Simulation summary

Compound & Case & Functional & Remark & Result \\
\hline
decomposition of Al(C2H5)2(Cp)* into Al(C₂H₅)₂* and (Cp)* on Al/Ir-terminated IrAl(110) & - & harmonic transition-state theory on optB88-vdW//rev-vdW-DF2 & the same calculation in rev-vdW-DF2 missed its lab check on barriers; an adsorbate's ring lies on the surface, and has nearly left its metal & log10 of the forward rate constant in s⁻¹ (200 °C) 8.7; log10 of the forward rate constant in s⁻¹ (300 °C) 9.9; log10 of the forward rate constant in s⁻¹ (400 °C) 10.7 \\
dissociation of Si₂Cl₆* into SiCl₂SiCl₃* and Cl* on the Si-terminated CoSi₂(111) surface precovered with 16.1 Si atoms/nm² & supercell area of 1.12 nm² & harmonic transition-state theory on r²SCAN+rVV10//rev-vdW-DF2 & the same calculation in rev-vdW-DF2 missed its lab check on clean surfaces' barriers; may be too fast, as any rise to the separated fragments isn't counted & log10 of the forward rate constant in s⁻¹ (200 °C) 3.3; log10 of the forward rate constant in s⁻¹ (300 °C) 4.8; log10 of the forward rate constant in s⁻¹ (400 °C) 5.9; log10 of the reaction probability per collision from the gas (300 °C) -8.4 \\
Si₂H₆* dissociation to SiH₃SiH₂* + H* on the Ru/Si termination of CsCl-type RuSi(110), Si-precovered at 14.4 nm⁻² & supercell area of 0.97 nm² & harmonic transition-state theory on RPBE//rev-vdW-DF2 & the reactant is unbound in this method, so this means little & log10 of the forward rate constant in s⁻¹ (200 °C) 3.7; log10 of the forward rate constant in s⁻¹ (300 °C) 5.1; log10 of the forward rate constant in s⁻¹ (400 °C) 6.1 \\
Langmuir–Hinshelwood step cyclo[CCHCHCHCH](a) + O(a) → cyclo[CCCHCHCH](a) + OH(a) over Ir(100) & - & harmonic transition-state theory on rev-vdW-DF2 & this method missed its lab check on barriers & log10 of the forward rate constant in s⁻¹ (200 °C, per site at unit coverages) 2.9; log10 of the forward rate constant in s⁻¹ (300 °C, per site at unit coverages) 4.6; log10 of the forward rate constant in s⁻¹ (400 °C, per site at unit coverages) 5.8; log10 of the backward rate constant in s⁻¹ (300 °C, per site at unit coverages) 3.8 \\
dissociation of CO from adsorbed Rh(acac)(CO)₂, leaving Rh(acac)(CO)* and CO*, on Rh(111) with 11.4 Al per nm² precovered & 1.57 nm² cell, acac: acetylacetonate & harmonic transition-state theory on RPBE//rev-vdW-DF2 & the surface itself rearranges; a bond is so stretched that an adsorbate may be little more than its pieces; it may split as it lands; the layer has a lower arrangement that the search missed; the search may have missed a lower arrangement of the layer; may be too fast, as any rise to the separated fragments isn't counted & log10 of the forward rate constant in s⁻¹ (200 °C) 3.6; log10 of the forward rate constant in s⁻¹ (300 °C) 5.1; log10 of the forward rate constant in s⁻¹ (400 °C) 6.2 \\
reaction Ru(CH3)Cp(CO)2* → Ru(CH3)Cp(CO)* + CO* on Ru(0001) precovered with 1.9 (Cp) per nm² & supercell area of 1.59 nm² & harmonic transition-state theory on optB88-vdW//rev-vdW-DF2 & the same calculation in rev-vdW-DF2 missed its lab check on clean surfaces' barriers; may be too fast, as any rise to the separated fragments isn't counted & log10 of the forward rate constant in s⁻¹ (200 °C) 11.7; log10 of the forward rate constant in s⁻¹ (300 °C) 12.1; log10 of the forward rate constant in s⁻¹ (400 °C) 12.3; log10 of the reaction probability per collision from the gas (300 °C, if the layer doesn't block it) 0.0 \\
reaction tmm* → CH2C(CH)CH2* + H* on Al/Ru-terminated RuAl(110) & tmm: trimethylenemethane & harmonic transition-state theory on RPBE//rev-vdW-DF2 & - & log10 of the forward rate constant in s⁻¹ (200 °C) 7.9; log10 of the forward rate constant in s⁻¹ (300 °C) 8.8; log10 of the forward rate constant in s⁻¹ (400 °C) 9.4; log10 of the backward rate constant in s⁻¹ (300 °C, per site at unit coverages) 8.5 \\
H atom transfer from adsorbed AlH₂I to the Al-terminated Ni₂Al₃(10-11) surface, leaving AlHI* & - & harmonic transition-state theory on rev-vdW-DF2 & this method missed its lab check on barriers & log10 of the forward rate constant in s⁻¹ (200 °C) 7.5; log10 of the forward rate constant in s⁻¹ (300 °C) 8.5; log10 of the forward rate constant in s⁻¹ (400 °C) 9.1; log10 of the backward rate constant in s⁻¹ (300 °C, per site at unit coverages) 9.1; log10 of the reaction probability per collision from the gas (300 °C) 0.0 \\
elementary step Ta(CH₃O)(NH₂)* → Ta(CH₃O)(NH)* + H* on the N-terminated (10-11) surface of ε-phase TaN & - & harmonic transition-state theory on rev-vdW-DF2 & this method missed its lab check on barriers; the barrier may be too low, as DFT didn't follow the whole path & log10 of the forward rate constant in s⁻¹ (200 °C) 5.2; log10 of the forward rate constant in s⁻¹ (300 °C) 6.5; log10 of the forward rate constant in s⁻¹ (400 °C) 7.5; log10 of the backward rate constant in s⁻¹ (300 °C, per site at unit coverages) -2.9 \\
reaction H₂O* + F* → HF* + OH* on Mo(321) precovered with 10.8 F per nm² & supercell area of 1.11 nm² & harmonic transition-state theory on rev-vdW-DF2 & this method missed its lab check on clean surfaces' barriers & log10 of the forward rate constant in s⁻¹ (200 °C, per site at unit coverages) 9.6; log10 of the forward rate constant in s⁻¹ (300 °C, per site at unit coverages) 9.9; log10 of the forward rate constant in s⁻¹ (400 °C, per site at unit coverages) 10.1; log10 of the backward rate constant in s⁻¹ (300 °C, per site at unit coverages) 8.6 \\
reaction Al(EtCp)* → Al* + (EtCp)* on Al-terminated NiAl(100) & - & harmonic transition-state theory on RPBE//rev-vdW-DF2 & an adsorbate's ring lies on the surface, and has nearly left its metal; the barrier may be far too high, as the path may not begin at the reactant's lowest pose & log10 of the forward rate constant in s⁻¹ (200 °C) 13.0; log10 of the forward rate constant in s⁻¹ (300 °C) 13.1; log10 of the forward rate constant in s⁻¹ (400 °C) 13.1 \\
surface reaction Ti(CH₃)Cl₃* + SiCl₃* → Ti(CH₃)Cl₂* + SiCl₄* on the mixed Si/Ti-terminated C54-TiSi₂(131) surface (axes a < b < c) & - & harmonic transition-state theory on r²SCAN+rVV10//rev-vdW-DF2 & the same calculation in rev-vdW-DF2 missed its lab check on barriers; the saddle has no imaginary mode on a rigid slab & log10 of the forward rate constant in s⁻¹ (200 °C, per site at unit coverages) -2.8; log10 of the forward rate constant in s⁻¹ (300 °C, per site at unit coverages) 0.1; log10 of the forward rate constant in s⁻¹ (400 °C, per site at unit coverages) 2.1; log10 of the backward rate constant in s⁻¹ (300 °C, per site at unit coverages) 11.2 \\
TiI₄* + SiI₃* -> TiI₃* + SiI₄* on Si/Ti-terminated Ti₅Si₃ (0001) & - & harmonic transition-state theory on r²SCAN+rVV10//rev-vdW-DF2 & the same calculation in rev-vdW-DF2 missed its lab check on barriers; run without spin, with rev-vdW-DF2's change with spin added; the program warned about an electronic state; the barrier may be far too high, as the path may not begin at the reactant's lowest pose & log10 of the forward rate constant in s⁻¹ (200 °C, per site at unit coverages) -26.2; log10 of the forward rate constant in s⁻¹ (300 °C, per site at unit coverages) -19.4; log10 of the forward rate constant in s⁻¹ (400 °C, per site at unit coverages) -14.6; log10 of the backward rate constant in s⁻¹ (300 °C, per site at unit coverages) -7.0 \\
conversion of surface-bound cyclo[CCHCHCHCH] to surface-bound cyclo[CCCHCHCH] and one hydrogen adatom on the scandium/silicon-terminated (010) face of ScSi (cell edges c < a < b) & - & harmonic transition-state theory on rev-vdW-DF2 & this method missed its lab check on barriers & log10 of the forward rate constant in s⁻¹ (200 °C) 2.5; log10 of the forward rate constant in s⁻¹ (300 °C) 4.4; log10 of the forward rate constant in s⁻¹ (400 °C) 5.8; log10 of the backward rate constant in s⁻¹ (300 °C, per site at unit coverages) 3.9 \\
the reaction C2H6* → C2H5* + H* on Si-terminated Mo5Si3(110) & - & harmonic transition-state theory on rev-vdW-DF2 & this method missed its lab check on barriers; the barrier may be too low, as DFT didn't follow the whole path & log10 of the forward rate constant in s⁻¹ (200 °C) 1.3; log10 of the forward rate constant in s⁻¹ (300 °C) 2.9; log10 of the forward rate constant in s⁻¹ (400 °C) 4.1; log10 of the backward rate constant in s⁻¹ (300 °C, per site at unit coverages) 2.0; log10 of the reaction probability per collision from the gas (300 °C) -8.8 \\
the reaction Mo((CH3)3CNH)((CH3)3CN)(NH)* → Mo((CH3)3CNH)((CH3)3CN)N* + H* on Mo/N-terminated β-Mo2N(001) & - & harmonic transition-state theory on rev-vdW-DF2 & this method missed its lab check on barriers & log10 of the forward rate constant in s⁻¹ (200 °C) 5.2; log10 of the forward rate constant in s⁻¹ (300 °C) 6.6; log10 of the forward rate constant in s⁻¹ (400 °C) 7.6; log10 of the backward rate constant in s⁻¹ (300 °C, per site at unit coverages) 4.2 \\